Calculated properties

Si₄O₅N₂/Si(001) interface, Si atom (bonded to 1 O at 1.62 Å, 2 N at 1.70 to 1.77 Å and 1 S at 2.12 Å; bonded to the added S; 3.6 Å into the amorphous Si4O5N2 from the interface) at an N dangling bond (backed by two Si) with S in place of the N (charge 0; 4.0 Å into the amorphous Si4O5N2 from the interface) in a stack by PBEsol ΔSCF on HSE06 geometries (remark: atoms' shifts narrowly missed their lab check; one small model of the interface; the frozen core made Si's shifts 12% too large in test molecules; includes this model's interface dipole) → Si 2p core-level shift relative to the mean binding energy inside defect-free Si 2.59 eV, Si 2p core-level shift in the initial-state approximation, relative to the average for atoms inside the silicon in the absence of the defect 1.15 eV, final-state relaxation part of the Si 2p chemical shift vs. the average line inside defect-free silicon 1.44 eV
wurtzite GaN, chromium dopant on a gallium site (Cr(Ga)), charge q = 0, 2S = 3 by GGA-PBEsol (remark: from a small supercell, whose images affect the defect strongly; the force constants are rough; sensitive to a small gap between the defect's levels) → Cr self-force constant along the softest principal axis 14.7 eV/Å², intermediate principal on-site spring constant k_mid of chromium 15.0 eV/Å², on-site spring constant k_max of chromium in the direction of greatest stiffness 19.3 eV/Å²
substitutional Si on the Ru site in amorphous Ru₅₀Zr₅₀, mean across local environments, one per site by r2SCAN meta-GGA (remark: not checked against measurements; a learned potential made the glass; sites were chosen for an easy hop of the host's atom) → binding energy to a neighboring Ru vacancy (positive = attractive) -0.04 eV, migration barrier into a neighboring Ru vacancy 1.49 eV
the reaction Mo(C6H6)2* → Mo(C6H6)* + C6H6* on Mo(110) precovered with 4.6 O per nm², 1.75 nm² cell by r2SCAN+rVV10//rev-vdW-DF2 (remark: the same calculation in rev-vdW-DF2 missed its lab check on clean surfaces' barriers; the path may rise further; only an estimate, as no saddle converged) → transition-state energy relative to the adsorbed reactant 0.62 eV
wurtzite AlN (P63mc), S on N's site next to Zr on Al's site, charge 0, spin 1, about C3v symmetry, nucleus: Zr with 4 N at 2.12 to 2.46 Å and 1 S at 2.43 Å, part of the defect and with the most spin by DD-PBE0 on HSE06 geometries (remark: hardly checked against measurements for such a metal; the orbital term is left out, and may be large; the isotropic part lacks core polarization) → ⁹¹Zr dipolar hyperfine term T (A∥ = a_iso + 2T) -7.56 MHz
ScAl (Pm3̄m, No. 221), palladium dopant on a scandium site (Pd(Sc)) by r2SCAN meta-GGA (remark: not checked against measurements; may not be converged with the cell's size) → solution energy of Pd relative to bulk Pd and bulk Sc -0.46 eV
a single In adatom on W(211) by transition-state theory on RPBE with PBEsol's prefactor (remark: the same calculation in r2SCAN+rVV10 missed its lab check on barriers) → per-path rate constant for hopping in the lowest-barrier direction at 25 °C 8.3e+08 s⁻¹, per-path rate constant for hopping in the lowest-barrier direction at 100 °C 3.8e+09 s⁻¹, per-path rate constant for hopping in the lowest-barrier direction at 250 °C 2.2e+10 s⁻¹, per-path rate constant for hopping in the lowest-barrier direction at 400 °C 5.8e+10 s⁻¹
TiCl₄* → TiCl₃* + Cl* on Si-terminated C54-TiSi₂(111) with preadsorbed N(CH₃)₂ at 3.7 nm⁻², supercell area of 1.36 nm² by optB88-vdW//rev-vdW-DF2 (remark: the same calculation in rev-vdW-DF2 missed its lab check on clean surfaces' barriers; the surface itself rearranges; the layer rearranges into a higher form than its reference, and a lower one may exist; it binds differently on the clean surface) → transition-state energy relative to that on the clean surface, both referenced to the gas phase 0.96 eV
low-cristobalite SiO₂(101) with 4.9 single silanol groups per square nanometre, reaction O-Mn(EtCp)* + H2O + H2O → O-Mn(OH)* + EtCpH + H2O (co-reactant's ligand exchange; following O-H* + Mn(EtCp)2 → O-Mn(EtCp)* + EtCpH; the grafted Mn is bonded to one O and one OH of the surface), 1.63 nm² supercell by r2SCAN+rVV10 → zero-point vibrational energy (ZPVE) correction to the barrier height, measured from the adsorbed state -0.12 eV, difference in zero-point energy between the transition state and the separated reactants 0.07 eV, zero-point correction to the co-adsorption energy of both molecules before reaction 0.19 eV, zero-point energy correction to the reaction energy from the separated reactants to the separated products 0.06 eV
reaction Ru(C2H5)Cp(CO)2* → Ru(C2H5)Cp(CO)* + CO* on Ru(0001) precovered with 10.1 O per nm², supercell area of 1.59 nm² by harmonic transition-state theory on r2SCAN+rVV10//rev-vdW-DF2 (remark: the same calculation in rev-vdW-DF2 missed its lab check on clean surfaces' barriers; any barrier to entering the layer is left out; may be too fast, as any rise to the separated fragments isn't counted) → base-10 logarithm of the reaction probability per incident gas molecule at 300 °C, if not blocked by the layer 0.0
wurtzite CdSe (P63mc) with Cl on 2.78% of the Se sites (4.9×10²⁰ cm⁻³), periodic array of neutral dopants, at the undoped r2SCAN+rVV10 lattice, no spin-orbit coupling by TASK on r2SCAN geometries (remark: the same calculation in HSE06 missed its lab check) → rigid-band optical mass m*_opt along c of the undoped crystal at matched electron density 0.311 m0, optical effective mass normal to c of the undoped host at the same electron density in the rigid-band approximation 0.357 m0
amorphous indium gallium zinc oxide with an atomic ratio of In:Ga:Zn = 2:3:1, O atom (bonded to 1 In and 2 Ga; to 2 In and 2 Ga without the defect; 2.82 Å from the defect) at an O vacancy holding two H (charge +2; as one H on metal and a hydroxyl; the missing O was bonded to 1 In and 2 Ga; nearest metals Ga at 1.8 Å, In at 2.2 Å, Ga at 2.5 Å, Ga at 3.4 Å and Ga at 3.8 Å) by LAK on r2SCAN geometries (remark: such values missed their lab check; a learned potential made the glass; the sign means little, as η is near 1) → C_Q(¹⁷O) 4.99 MHz
gas-phase dissociative electron attachment e⁻ + AlMe2(hmds) → AlMe(hmds) + CH3⁻, hmds: bis(trimethylsilyl)amido by r2SCAN-D4//ωB97X-D3(BJ) (remark: not checked against measurements) → thermochemical reaction threshold ΔE(0 K) 3.44 eV
m-HfO₂, complex of an oxygen vacancy and a nitrogen dopant on an oxygen site (V(O)–N(O)), at O sites with 4 Hf neighbors (average 2.20 Å) and 4 Hf neighbors (average 2.20 Å), spin moment 0 μB in the -1 charge state and 1 μB in the -2 charge state, with the -2 charge state in a metastable structure by HSE06 + one-dimensional multiphonon theory (remark: the pair isn't bound at some charges; such values missed their lab check badly, and real capture can be far faster) → electron-capture cross section of the -1 charge state at room temperature, direct multiphonon process 1.1e-18 cm², electron-capture cross section of the -1 charge state at 150 K, direct multiphonon process 1.9e-20 cm², electron-capture cross section of the -1 charge state at 450 K, direct multiphonon process 6.9e-18 cm², electron trapping coefficient at room temperature via direct multiphonon emission, trap charge state -1 prior to capture 9.9e-12 cm³/s, E_a of the electron capture cross section around 300 K, defect initially in charge state -1 0.13 eV
non-crystalline In-Zn oxide of metal composition In:Zn = 1:5, In atom (bonded to 5 O; 3.19 Å from the defect) at interstitial H (charge +1; as a hydroxyl; nearest metals Zn at 2.4 Å, Zn at 2.6 Å, Zn at 2.6 Å, Zn at 2.8 Å and Zn at 2.9 Å) by HSE06 on r2SCAN geometries (remark: such values missed their lab check, which had only other elements; a learned potential made the glass; includes a lasting rearrangement of the glass) → C_Q(¹¹⁵In) -178 MHz
polar o-ZrO₂ with 12.5% of the cations replaced by Al and 3.12% of the O sites left vacant as compensation, film constrained in plane to the (111) net of the polar phase, biaxially strained by +2%, own lowest-energy orientation, alloy modeled by one Zr₂₈Al₄O₆₂ SQS by r2SCAN+rVV10 (remark: not checked against measurements; the best-oriented polar phase is strongly distorted) → shortest lattice parameter of the pseudocubic cell 5.053 Å, second-longest pseudocubic lattice parameter 5.103 Å, longest pseudocubic axis 5.262 Å
non-crystalline In-Zn oxide of metal composition In:Zn = 2:1, O atom (neighbours In at 2.16 Å (which has 4 O), In at 2.18 Å (5 O), In at 2.21 Å (6 O), In at 2.21 Å (6 O); 2.53 Å from the defect) at an O vacancy holding one H (charge -1; as H on metal; the missing O was bonded to 3 In; nearest metals In at 1.7 Å, In at 2.3 Å, In at 2.5 Å, In at 3.0 Å and In at 3.0 Å) by LAK on r2SCAN geometries (remark: such values missed their lab check; a learned potential made the glass; the structure isn't a minimum in HSE06; it may ionize in a larger cell; metals trap two of the electrons, and in HSE06 such forms are almost never as stable as charge +1) → C_Q(¹⁷O) 1.59 MHz, quadrupole asymmetry parameter η 0.46
amorphous Al2O3 on β-Ga2O3(-201), O atom (bonded to 2 Al at 1.83 to 1.85 Å and 1 Ga at 2.02 Å; 4.4 Å from the defect's centre; 1.0 Å into the amorphous Al2O3 from the interface) at an O vacancy (charge +2; 0.8 Å into the β-Ga2O3 from the interface) in a stack by PBEsol ΔSCF on HSE06 geometries (remark: atoms' shifts narrowly missed their lab check; one small model of the interface; the glass has partly ordered; includes a wider rearrangement of the stack) → O 1s binding energy shift with respect to the same atom without the defect 1.06 eV, initial-state part of the defect-induced O 1s BE shift (same atom, with vs. without the defect) 1.15 eV, final-state term of ΔE_B(O 1s) relative to the same atom in the defect-free model -0.09 eV
reaction (Cp)* → cyclo[CCHCHCHCH]* + H* on Al-terminated D023-ZrAl3(110) by rev-vdW-DF2 (remark: not checked against measurements) → energy of reaction with all species adsorbed separately 0.28 eV
Si(111) whose top-layer Si atoms each carry one F, etch step (*Si)SiF3 + Br(g) → *Si• + SiBrF3(g) (Br• breaking the last Si-Si back bond; once the site has reacted with 2 F2), 1.15 nm² supercell by rev-vdW-DF2//r2SCAN+rVV10 (remark: r2SCAN+rVV10 missed its lab check on barriers; an adsorbed atom starts beneath the surface; semilocal DFT tends to lower or remove radicals' barriers) → barrier height measured from the adsorbed state 0.19 eV, reverse activation energy from the adsorbed products 2.52 eV, overall barrier including desorption (largest rise from any state to a later one) 0.32 eV
hexagonal La₂O₃ (P3̄m1, No. 164), tin dopant on a lanthanum site (Sn(La)), charge -2, spin 1/2, about C1 symmetry, nucleus: O with 4 La at 2.34 to 2.58 Å, 3.46 Å from the atom with the most spin by HSE06 hybrid DFT (remark: this charge is never the stable one) → isotropic hyperfine parameter a for ¹⁷O -11.2 MHz, axial component of the ¹⁷O hyperfine tensor, (A∥ − A_iso)/2 -4.38 MHz, ¹⁷O quadrupole coupling constant -1.10 MHz, η 0.18, net unpaired spin inside the atomic Voronoi polyhedron 0.057 electrons, s-projected spin magnetization within the atom's PAW sphere 0.001 electrons
clean Pt(111) surface, one impact of a neutral 4 eV Xe atom, incident axis tilted 45° from the surface normal, two top-layer Pt atoms 0.89 and 1.11 Å off axis, slab T = 0 K by r2SCAN molecular dynamics (remark: one trajectory, not a mean) → end-of-run kinetic energy of the non-escaping atoms at t = 430 fs 0.67 eV, end-of-run PE gain (after 430 fs) 0.77 eV, dissipated energy E_diss from damping that mimics the surrounding solid (end of run, 430 fs) 0.35 eV
the aqueous cleavage of the Ge-Si bond of GeH2-Si on an edge of a ten-atom cage cut from silicon and capped with H, as on a (100) face, with Si elsewhere (a cluster model of SiGe) by HF2⁻, 3 further explicit waters, etchant at 1 mol/L, direct path with no adduct by LC-ωPBE-D3(BJ)/SMD//B3LYP-D4 (remark: this method missed its lab check; the change with temperature is unreliable; ωB97M-V's barriers for Ge and SiGe are far above those from measured etch rates) → log10(k_Eyring/s⁻¹) per bond at 80 °C with 1 mol/L etchant -14.0
hydroxylated monoclinic ZrO2(-111), with 4.5 bridging OH per nm², surface Zr atom (bonded to 7 O, and to O of the adsorbate; 1.2 Å below the adsorbate-free surface's top heavy atom) beside intact adsorbed RuCpEt(CO)2, coverage 0.75 per nm² by r2SCAN on r2SCAN+rVV10 geometries → ground-state QTAIM charge of Zr 2.70 e, q_Bader(Zr) with the core hole (hole charge included) 2.73 e